Computed values

r2SCAN molecular dynamics run on graphite(0001), one impact of a neutral 56 eV Ar atom, incident along the normal, aimed at a point 0.1 Å from the highest C atom, on a line that passes 0.10 Å from C at the top and 1.36 Å from C at the top, slab at 0 K, depths below the host's highest atom, negative above it (remark: one trajectory, not a mean) finished: projectile depth in the 0.8 fs snapshot = -3.42 Å, projectile depth in the 4.7 fs snapshot = -2.77 Å, projectile depth in the 8.7 fs snapshot = -2.12 Å, projectile depth in the 12.9 fs snapshot = -1.48 Å, projectile depth in the 16.7 fs snapshot = -0.97 Å, projectile depth in the 18.7 fs snapshot = -0.79 Å
r2SCAN molecular dynamics run on Br-passivated 2×1 Si(100) surface with each dimer atom capped by a single Br, one impact of a neutral 25 eV Ar atom, incident along the normal, on a line that passes 0.53 Å from Si 2.5 Å below the top and 1.39 Å from Si 3.8 Å below the top, slab at 0 K, depths below the host's highest atom, negative above it (remark: one trajectory, not a mean) finished: projectile depth in the 464.7 fs snapshot = -3.70 Å
r2SCAN molecular dynamics run on bare Pt(111) slab, one impact of a neutral 6.8 eV Xe atom, 45° off normal, 0 K slab, initial line of flight 1.34 and 1.03 Å from two Pt atoms of the top layer, depth z positive into the slab from the outermost host atom (remark: one trajectory, not a mean) finished: projectile depth in the 1.3 fs snapshot = -4.38 Å, projectile depth in the 24 fs snapshot = -3.87 Å, projectile depth in the 44.4 fs snapshot = -3.40 Å, projectile depth in the 64.8 fs snapshot = -2.94 Å, projectile depth in the 85.5 fs snapshot = -2.48 Å, projectile depth in the 107.4 fs snapshot = -2.06 Å
r2SCAN molecular dynamics run on bare W(100) slab, one impact of a neutral 8 eV He atom, incident at 90° to the surface plane, undeflected path 1.41 Å from one W and 1.74 Å from a second, both in the topmost layer, target temperature 0 K, depth increasing inward from the highest host atom (remark: one trajectory, not a mean) finished: projectile depth in the 24.2 fs snapshot = 0.12 Å, projectile depth in the 27.3 fs snapshot = -0.07 Å, projectile depth in the 36.1 fs snapshot = -1.18 Å, projectile depth in the 39.7 fs snapshot = -1.75 Å, projectile depth in the 43.2 fs snapshot = -2.32 Å, projectile depth in the 50 fs snapshot = -3.46 Å
r2SCAN molecular dynamics run on bare Mo(110), one impact of a neutral 25 eV Cl atom, incident along the normal, on a line that passes 0.87 Å from Mo at the top and 0.84 Å from Mo 2.1 Å below the top, slab at 0 K, depths below the host's highest atom, negative above it (remark: one trajectory, not a mean) finished: projectile depth in the 32.2 fs snapshot = -0.86 Å, projectile depth in the 42.2 fs snapshot = -1.16 Å, projectile depth in the 51 fs snapshot = -1.72 Å, projectile depth in the 59.6 fs snapshot = -2.28 Å, projectile depth in the 68.5 fs snapshot = -2.82 Å
r2SCAN molecular dynamics run on bare monoclinic HfO2(-111), one impact of a neutral 25 eV Ne atom, incident along the normal, aimed at a point 0.1 Å from the highest Hf atom, on a line that passes 1.69 Å from O at the top and 0.10 Å from Hf 0.9 Å below the top, slab at 0 K, depths below the host's highest atom, negative above it (remark: one trajectory, not a mean) finished: projectile depth in the 0.8 fs snapshot = -3.02 Å, projectile depth in the 5 fs snapshot = -2.37 Å, projectile depth in the 9.2 fs snapshot = -1.72 Å, projectile depth in the 13.5 fs snapshot = -1.07 Å, projectile depth in the 19.2 fs snapshot = -0.40 Å, projectile depth in the 20 fs snapshot = -0.38 Å
r2SCAN molecular dynamics run on initially bare Cu(111), after adding 9.1 Cl per nm², one impact of a neutral 50 eV Ar atom, incident along the normal, aimed at a point 0.1 Å from the middle of the widest gap between the top atoms, on a line that passes 0.09 Å from Cu 0.5 Å below the top and 1.39 Å from Cu 2.5 Å below the top, slab at 0 K, depths below the host's highest atom, negative above it (remark: the pseudopotentials make the closest collision's repulsion too high; one trajectory, not a mean) finished: projectile depth in the 31.4 fs snapshot = -0.85 Å, projectile depth in the 45.6 fs snapshot = -1.50 Å, projectile depth in the 59.4 fs snapshot = -2.15 Å, projectile depth in the 72.6 fs snapshot = -2.80 Å, projectile depth in the 85.7 fs snapshot = -3.45 Å, projectile depth in the 98.6 fs snapshot = -4.10 Å
r2SCAN molecular dynamics run on rearranged form of amorphous SiO2 with F, one impact of a neutral 35 eV Ar atom, incident along the normal, aimed at a point 0.1 Å from the middle of the widest gap between the top atoms, on a line that passes 1.84 Å from F 0.5 Å below the top and 1.56 Å from O 1.2 Å below the top, slab at 0 K, depths below the host's highest atom, negative above it (remark: one trajectory, not a mean; a learned potential made the glass) finished: projectile depth in the 33 fs snapshot = 1.66 Å, projectile depth in the 38.9 fs snapshot = 2.25 Å, projectile depth in the 48.6 fs snapshot = 3.02 Å, projectile depth in the 76.9 fs snapshot = 3.73 Å, projectile depth in the 207.7 fs snapshot = 2.81 Å, projectile depth in the 318.2 fs snapshot = 0.53 Å
r2SCAN molecular dynamics run on clean Si0.5Ge0.5(100)-p(2×2) surface with buckled dimers, one impact of a neutral 25 eV Ar atom, incident along the normal, aimed at a point 0.1 Å from the middle of the widest gap between the top atoms, on a line that passes 0.51 Å from Ge 2.9 Å below the top and 1.52 Å from Ge 4.3 Å below the top, slab at 0 K, depths below the host's highest atom, negative above it (remark: one trajectory, not a mean) finished: projectile depth in the 39.6 fs snapshot = 1.58 Å, projectile depth in the 43.7 fs snapshot = 1.69 Å, projectile depth in the 66.9 fs snapshot = 1.64 Å, projectile depth in the 107.3 fs snapshot = 0.32 Å, projectile depth in the 142.5 fs snapshot = -1.54 Å, projectile depth in the 165.4 fs snapshot = -2.78 Å
r2SCAN molecular dynamics run on rearranged form of amorphous Si3N4 with F and NH, one impact of a neutral 25 eV Ar atom, incident along the normal, aimed at a point 0.1 Å from the middle of the widest gap between the top atoms, on a line that passes 0.24 Å from H 1.7 Å below the top and 0.37 Å from N 2.5 Å below the top, slab at 0 K, depths below the host's highest atom, negative above it (remark: one trajectory, not a mean; a learned potential made the glass) finished: projectile depth in the 1.2 fs snapshot = -1.22 Å, projectile depth in the 7.1 fs snapshot = -0.57 Å, projectile depth in the 13 fs snapshot = 0.08 Å, projectile depth in the 19.7 fs snapshot = 0.75 Å, projectile depth in the 24.3 fs snapshot = 1.13 Å, projectile depth in the 27.8 fs snapshot = 1.36 Å